Simulation summary

With scalar-relativistic LDA, we obtain for the isolated neutral Re–Os diatomic system (most stable electronic state found, E = 0 for the dissociated atoms) (remark: not checked against measurements) an interatomic potential at 1 Å of 279.8 eV.